Calculated properties

crystal  case  method  net unpaired spin on all aluminum atoms combined [electrons]  net unpaired spin on all oxygen atoms combined [electrons]  net unpaired spin on all tungsten atoms combined [electrons]
corundum (Al$_2$O$_3$)  tungsten in an interstitial position ($\mathrm{W_{i}}$), q = +1, S = 1/2, approximately C$_i$ symmetry  HSE06  0.04  0.24  0.72